Computed values

At the ωB97M-V//r2SCAN+rVV10 level, the reaction Zr* + 4 F* + 4 SiBr4(g) → Zr vacancy + ZrBr4(g) + 4 SiFBr3(g) at a top Zr atom (originally bonded to 6 F; already out on the surface, 6.4 Å from its lattice site) on fluorinated (-111)-oriented slab of monoclinic ZrO2 with 18.0 × 10¹⁴ fluorine atoms per cm² (1.33 nm² cell of a rebuilt version of the surface) (remark: r2SCAN+rVV10 missed its lab check on which materials etch; the surface has many rebuilt forms, and lower ones may exist; the surface is metastable, as it has a lower form) shows an overall reaction energy per atom removed of 1.24 eV. According to LAK on r2SCAN geometries, an O atom (bonded to 2 Ga and 1 Zn; 2.89 Å from the defect) at an O vacancy holding one H (charge -1; as H on metal; the missing O was bonded to 1 In, 1 Ga and 2 Zn; nearest metals Zn at 1.9 Å, Zn at 2.0 Å, Ga at 2.2 Å, In at 2.2 Å and Ga at 3.4 Å) in amorphous multicomponent oxide with In, Ga and Zn cations in a mole ratio of 1:4:1 (remark: such values missed their lab check; a learned potential made the glass; metals trap two of the electrons, and in HSE06 such forms are almost never as stable as charge +1; includes a lasting rearrangement of the glass) has a quadrupole coupling C_Q of ¹⁷O of 3.57 MHz. According to harmonic transition-state theory on rev-vdW-DF2, the bond scission of adsorbed AlF2 that gives AlF* and F* on rhodium (100) (remark: this method missed its lab check on barriers) has a log10 of the forward rate constant in s⁻¹ (200 °C) of 3.5, a log10 of the forward rate constant in s⁻¹ (300 °C) of 5.1, a log10 of the forward rate constant in s⁻¹ (400 °C) of 6.2 and a log10 of the backward rate constant in s⁻¹ (300 °C, per site at unit coverages) of 9.8. According to rev-vdW-DF2//r2SCAN+rVV10, RuCp2 adsorbed on GaAs(100)-(2×2), ending in As dimers with one H each (non-dissociative adsorption, θ = 0.78 nm⁻²) (remark: not checked against measurements) has an adsorption energy (negative if bound) of -0.57 eV. According to RPBE//r2SCAN+rVV10, the reaction HBr(g) → HBr(surface, split or whole) on initially bare α-Al2O3(1-102), after adsorbing 6.6 HBr per nm² (1.22 nm² cell) (remark: not checked against measurements; a rebuilt layer, which a real surface needn't reach) has a mean reaction energy (from zero up to this coverage) of -0.99 eV and a mean reaction energy (from 4.1 per nm² up to this coverage) of -0.41 eV. At the LAK on r2SCAN geometries level, P63mc ZnO containing 2.6×10²¹ cm⁻³ of Tl_Zn substitutional defects (6.25% of Zn sites) (neutral dopants on a regular lattice, r2SCAN cell of the dopant-free crystal, SOC off) (remark: the same calculation in HSE06 missed its lab check) shows a calculated change in the band gap (undoped host with as many electrons in jellium) of -0.026 eV, a rise of the absorption edge (undoped host with as many electrons in jellium) of 1.948 eV, an optical effective mass (undoped host with as many electrons in jellium) of 0.579 m_e and a unscreened plasma energy (undoped host with as many electrons in jellium) of 2.51 eV. According to PBEsol ΔSCF on r2SCAN+rVV10 geometries, a C atom (bonded to 3 H and C; one of 2 alike) of intact adsorbed AlMe2(OiPr) on clean Al(111) (θ = 0.91 nm⁻²) (remark: its lab check passed, but had no case like this; the hole is probably overscreened in this small cell) has a core-level C 1s binding energy (from the Fermi level, calibrated to one measured line) of 285.30 eV. At the r2SCAN level, F on O's site next to S on O's site in α-quartz SiO2 [P3221] (net spin 1 μB at charge 0 and 0 μB at charge -1, in a metastable form at charge -1) (remark: one charge is never the lowest (negative U); this method missed its lab check) shows a transition level above valence band (0/-1) of 4.88 eV and a transition level below conduction band (0/-1) of 1.73 eV. According to RPBE//r2SCAN+rVV10, the etch step (*N)2(*NH)SiCl + HCl(g) + H2O(g) → (*N)(*NH)SiCl2 + *NH + H2O(g) (HCl breaking the Si-N back bond (to *N), with H2O as the proton's relay) on (0001)-oriented β-Si3N4 covered by NH2 and NH species at respective areal densities of 6.0 and 6.0 per nm² (1.50 nm² surface cell) (remark: r2SCAN+rVV10 missed its lab check on barriers; a higher saddle may lie on the way; a proton is already shared or passed in the adsorbed state) has an activation barrier (from the adsorbed state) of 3.32 eV. According to RPBE+D4, O diffusion along the coincidence interface of Ir(111) with two sheets of graphene (13:16 surface unit cell match, twist angle 13.9°, graphene strain -0.5% and -0.5%) (remark: the same calculation in r2SCAN missed its lab check; an idealized interface) has a segregation energy from its most stable site in bulk Ir (negative if bound) of -4.34 eV. At the r2SCAN+rVV10//rev-vdW-DF2 level, the reaction NiCp(NO)* → Ni(cyclo[CCHCHCHCH])(NO)* + H* on Ni/Si-terminated NiSi(111) precovered with 2.6 N(CH3)2 per nm² (1.16 nm² cell) (remark: the same calculation in rev-vdW-DF2 missed its lab check on clean surfaces' barriers; the layer rearranges into a higher form than its reference, and a lower one may exist; a lower path may have been missed) shows an energy of the transition state relative to the gas-phase reactant of -0.89 eV. According to r2SCAN, Li on Ga's site next to Mn on Ga's site in wurtzite GaN [P63mc] (charge -1, Cs symmetry, local vibrational mode: the 5th highest of 7, in a phonon gap) has a share of the mode's kinetic energy (on the defect's Li) of 0.34, a share of the mode's kinetic energy (on an N 2.02 Å from the defect's Li) of 0.20, a share of the mode's kinetic energy (on an N 1.99 Å from the defect's Li) of 0.07, a share of the mode's kinetic energy (on an N 2.00 Å from the defect's Li) of 0.05 and an angle of the motion from the c axis (for the defect's Li) of 32 degrees. According to r2SCAN+rVV10, polar orthorhombic (Pca21) HfO2 with Ti on 6.25% of the cation sites ((001) growth plane, +1% biaxial strain, disorder represented by a single quasi-random Hf30Ti2O64 supercell) has a mean polar displacement of the anions from their fluorite sites of 0.268 Å and a mean in-plane stress (positive if tensile) of 4.2 GPa. According to r2SCAN, an extra Cl atom in amorphous Ta4N5 (mean over cells, without zero-point energy) (remark: not checked against measurements; a most stable site has a host atom moved to another place, and a lower one may have been missed; an unconverged hop may be higher; leaves out a cell with no converged saddle; for H in metallic glasses such barriers are mostly above the measured ones; a learned potential made the glass) has an activation energy of diffusion of 4.16 eV. At the HSE06 on r2SCAN geometries level, an In atom (bonded to 5 O at 2.06 to 2.32 Å) in amorphous multicomponent oxide with In, Ga and Zn cations in a mole ratio of 2:3:1 (non-defective cell, melt-quench realization 8) (remark: such values missed their lab check, which had only other elements; a learned potential made the glass; the sign means little, as η is near 1) shows a quadrupole coupling C_Q of ¹¹⁵In of 189 MHz. According to r2SCAN, the complex formed by substitutional F on the C site and substitutional Ge on the Si site (F_C–Ge_Si) in 4H-SiC (4H phase, charge state +1, on the C site coordinated by 4 Si at 1.89 Å and the Si site coordinated by 4 C at 1.89 to 1.90 Å) has a Bader charge of C (one atom 2.4 Å from the defect's centre) of -2.42 e, a Bader charge of Si (one atom 2.4 Å from the defect's centre, the lower in value of 2 sorts there) of 2.17 e, a Bader charge of Si (mean over 2 atoms 2.4 Å from the defect's centre, the higher in value of 2 sorts there) of 2.83 e, a Bader charge of C (mean over 2 atoms 2.8 Å from the defect's centre) of -2.46 e, a Bader charge of C (mean over 2 atoms 3.0 Å from the defect's centre) of -2.79 e and a Bader charge of C (mean over 2 atoms 3.1 Å from the defect's centre) of -2.75 e. At the HSE06 level, a Mn interstitial defect (Mn_i) in zincblende SiGe (an ordered alloy, charge +2, spin 5/2, about Td symmetry, nucleus: Ge with 4 Si at 2.40 to 2.47 Å and 1 Mn at 2.83 Å, 2.83 Å from the atom with the most spin, mean of 6 alike) (remark: the isotropic part lacks core polarization) shows an isotropic ⁷³Ge hyperfine coupling a of -2.03 MHz and an axial ⁷³Ge hyperfine coupling b (A∥ = a + 2b) of -0.51 MHz. At the ωB97M-V/SMD//B3LYP-D4 level, the aqueous cleavage of the Zn-O bond of Zn(OH)(H2O)2-OIn(OH)2(H2O) (a cluster model of an oxide of In, Ga, Zn or Sn, such as IGZO or ITO) by oxalic acid (3 further explicit waters, etchant at 1 mol/L, a path on which the metal first binds the new group) (remark: this method missed its lab check; the metal has fewer neighbors than in many solids, so may react far more easily than its film; the metal may hold too few waters; ωB97M-V's barriers on metals are below measured ones; forms with a further bridge, which can be much lower, were left out) shows a gas-phase electronic part of the Gibbs energy barrier at 25 °C of 30.5 kJ/mol, a continuum solvation part of the Gibbs energy barrier at 25 °C of 18.2 kJ/mol, a zero-point part of the Gibbs energy barrier at 25 °C of -12.0 kJ/mol, a thermal enthalpy part of the Gibbs energy barrier at 25 °C of 3.1 kJ/mol and an entropic (-TΔS) part of the Gibbs energy barrier at 25 °C of -8.1 kJ/mol. At the transition-state theory on r2SCAN+rVV10 level, a single silver adatom at an A-type step, with its square microfacet, on Cu(111) (remark: this method missed its lab check on barriers) shows a rate per path of hopping along the step's foot (25 °C) of 6.5e+08 s⁻¹, a rate per path of hopping along the step's foot (100 °C) of 3.4e+09 s⁻¹, a rate per path of hopping along the step's foot (250 °C) of 2.2e+10 s⁻¹ and a rate per path of hopping along the step's foot (400 °C) of 6.3e+10 s⁻¹. According to r2SCAN, an O atom (bonded to 2 In, 1 Ga and 1 Zn; 3.47 Å from the defect) at an O vacancy (charge 0; the missing O was bonded to 2 In and 1 Ga; nearest metals In at 1.6 Å, Ga at 1.7 Å, In at 2.4 Å, Zn at 3.3 Å and In at 3.6 Å) in amorphous multicomponent oxide with In, Ga and Zn cations in a mole ratio of 5:1:6 (remark: not checked against measurements; a learned potential made the glass; it may ionize in a larger cell; with the core hole its sign may differ) has an initial-state O 1s binding-energy shift (relative to its element's mean in the defect-free film) of -0.17 eV and an initial-state O 1s binding-energy shift (relative to the same atom without the defect) of -0.27 eV. At the HSE06 level, the complex formed by substitutional Mg on the In site and substitutional Si on the In site (Mg_In–Si_In) in c-In2O3 (charge +1, spin 1/2, on the In site with 6 O at a mean 2.18 Å and the In site with 6 O at a mean 2.19 Å, about C1 symmetry, nucleus: In with 6 O at 2.12 to 2.29 Å, 2.24 Å from the atom with the most spin) (remark: a lower, rearranged state exists; the isotropic part lacks core polarization) shows an isotropic ¹¹⁵In hyperfine coupling a of -64.4 MHz and an axial ¹¹⁵In hyperfine coupling b (A∥ = a + 2b) of -2.58 MHz. According to PBE0-D3(BJ)/SMD//B3LYP-D4, the aqueous cleavage of the Sn-O bond of SnF3-OSi(OH)3 (a cluster model of a silicate of Sn) by acid hydrolysis with H3O⁺ (3 extra explicit H2O, [etchant] = 1 M, hydrolysis pathway) (remark: this method missed its lab check; includes the metal's uptake of water; the metal may hold too few waters; forms with a further bridge, which can be much lower, were left out) has a Gibbs energy of the reactant complex relative to the separated reactants (25 °C) of -77.1 kJ/mol, a Gibbs energy of the transition state relative to the separated reactants (Sn-O breaks, 25 °C) of -18.7 kJ/mol and a Gibbs energy of the product complex relative to the separated reactants (25 °C) of -71.1 kJ/mol. At the r2SCAN+rVV10//rev-vdW-DF2 level, P(CH3)3 adsorbate on Al/Cu-terminated η2-CuAl(001) slab (axes b < c < a) (remark: the same calculation in rev-vdW-DF2 missed its lab check on binding energies) shows a harmonic free energy of adsorption at 10 Pa (200 °C) of -0.28 eV, a harmonic free energy of adsorption at 10 Pa (300 °C) of -0.04 eV and a harmonic free energy of adsorption at 10 Pa (400 °C) of 0.20 eV. According to r2SCAN, the complex formed by substitutional Si on the Al site and substitutional Si on the Al site (Si_Al–Si_Al) in AlAs (charge 0, Cs symmetry, local vibrational mode: the 6th highest of 6 found about its light atoms, in a phonon gap) (remark: the defect has a further local mode, which wasn't calculated) has a share of the mode's kinetic energy (on the defect's Si with the longer distance to its nearest As) of 0.53, a share of the mode's kinetic energy (on an As 2.40 Å from the defect's Si, the highest in share of 3 such) of 0.10, a share of the mode's kinetic energy (on an As 2.40 Å from the defect's Si, the 2nd highest in share of 3 such) of 0.09, a share of the mode's kinetic energy (on an As 2.40 Å from the defect's Si, the 3rd highest in share of 3 such) of 0.08, a share of the mode's kinetic energy (on a nearby As) of 0.02 and an angle of the motion from a ⟨111⟩ direction (for the defect's Si with the longer distance to its nearest As) of 1 degrees. At the PBEsol on r2SCAN geometries level, a recoiling In atom in InGaAs2 (CuAu-ordered zinc blende structure, bonded to 4 As, 144-atom cell at 0 K, kicked along [-0.52 -0.3 1], 24° from pointing at a bonded neighbour, on a line that passes 1.1 Å from the As atom 2.4 Å ahead, one trajectory after a recoil of 17.2 eV) (remark: not checked against measurements) shows a potential energy over the perfect crystal's (at the trajectory's highest frame) of 12.40 eV. According to rev-vdW-DF2//r2SCAN+rVV10, the reaction Sn(CF3COO)3* + F* → Sn vacancy + SnF(CF3COO)3(g) at a top Sn atom (originally bonded to 6 F) on (001) surface of SnF4 (1.65 nm² surface cell) (remark: not checked against measurements; a state may be metastable) has a desorption energy of the etch product of 2.64 eV. At the LAK on r2SCAN geometries level, an O atom (neighbours Ga at 1.83 Å (which has 4 O), In at 2.11 Å (5 O), Zn at 2.18 Å (4 O), In at 2.33 Å (6 O); 1.65 Å from the defect) at an O vacancy (charge +2; the missing O was bonded to 1 In, 2 Ga and 1 Zn; nearest metals Zn at 2.2 Å, Ga at 2.3 Å, Ga at 2.4 Å, In at 2.5 Å and Zn at 3.4 Å) in amorphous multicomponent oxide with In, Ga and Zn cations in a mole ratio of 3:1:2 (remark: such values missed their lab check; a learned potential made the glass) shows a quadrupole coupling C_Q of ¹⁷O of 3.24 MHz and a field-gradient asymmetry η of 0.55. At the r2SCAN+rVV10 level, a shorted FeCAP made of (111)-oriented Pca21 ZrO2 and Ru(0001) electrodes (6 cation planes thick, hcp Ru strained to fit the film, abrupt single-domain model, polarization counted from cubic fluorite, with 1/2 O added for each outermost cation at its top interface, polarized away from the top interface, at the interface that the polarization points away from) (remark: not checked against measurements) shows an areal density of contacts from the film's O to the electrode's Ru of 21.9 per nm², a shortest length of contacts from the film's O to the electrode's Ru of 2.00 Å, a mean length of contacts from the film's O to the electrode's Ru of 2.14 Å, an areal density of contacts from the film's Zr to the electrode's Ru of 24.1 per nm², a shortest length of contacts from the film's Zr to the electrode's Ru of 3.14 Å and a mean length of contacts from the film's Zr to the electrode's Ru of 3.57 Å. At the PBEsol level, grain-boundary diffusion of interstitial F along the Σ5 (310)[001] STGB of CsCl-type IrAl (remark: not checked against measurements) shows a migration barrier (along [001]) of 0.60 eV, a migration barrier (along [1-30]) of 3.39 eV, a migration barrier in the easiest direction minus the bulk's of 0.21 eV and a migration barrier in the easiest direction minus the bulk's, plus the segregation energy of -3.45 eV. According to HSE06 on r2SCAN geometries, a Ga atom (bonded to 5 O; 3.74 Å from the defect) at interstitial H (charge -1; as H on metal; nearest metals Ga at 1.6 Å, Ga at 2.7 Å, Zn at 2.7 Å, Zn at 3.0 Å and Zn at 3.3 Å) in amorphous multicomponent oxide with In, Ga and Zn cations in a mole ratio of 1:2:1 (remark: such values missed their lab check; a learned potential made the glass; usually not the lowest form at this charge) has a quadrupole coupling C_Q of ⁷¹Ga of 18.2 MHz. According to ωB97M-V/SMD//B3LYP-D4, aqueous-phase scission of the silicon–nitrogen bond in SiF3-N(CH3)SiH3 (a molecular model for SiCN) by the F⁻ ion (plus 3 explicit H2O, etchant conc. 1 M, proceeding associatively) (remark: this method missed its lab check) has an electronic energy of the reactant complex relative to the separated reactants of -25.9 kJ/mol, an electronic energy of the first intermediate relative to the separated reactants (adduct) of -97.0 kJ/mol, an electronic energy of the second transition state relative to the separated reactants (Si-O forms) of -69.6 kJ/mol, an electronic energy of the second intermediate relative to the separated reactants (adduct) of -79.8 kJ/mol, an electronic energy of the third transition state relative to the separated reactants (2 H transfers) of -61.4 kJ/mol and an electronic energy of the third intermediate relative to the separated reactants (adduct) of -148.7 kJ/mol. According to rev-vdW-DF2, the band of the umbrella of CH3 bonded to N (one mode per cell) at the reacting site after the step SiMe3(NMe2) → SiMe3* + NMe2* on bare Au(111) (1.2 nm² cell) (remark: not checked against measurements; the real surface's full reconstruction is left out; the product may have lower forms) has an infrared intensity (per cell, field normal to the surface) of 0.0 km/mol.